{"formula": "MoSSe bilayer sliding from AbA BcB to AbA CaC stacking, lower layer S-Mo-Se and upper layer Se-Mo-S from the bottom", "case": "under +4% biaxial strain, stacking listed bottom to top, anions in uppercase", "xc": "LDA", "remark": "not checked against measurements", "monolayer (1L) 2D stiffness C11 [N/m]": 100.4, "monolayer (1L) 2D stiffness C12 [N/m]": 23.6}
{"formula": "bilayer of BiTeI (Te-Bi-I from the bottom) on BiTeI (I-Bi-Te from the bottom) sliding from AcB CaB to AcB AbC stacking", "case": "stacking order: bottom → top, anions: uppercase", "xc": "LDA", "remark": "not checked against measurements", "monolayer (1L) 2D stiffness C11 [N/m]": 29.6, "monolayer (1L) 2D stiffness C12 [N/m]": 8.6}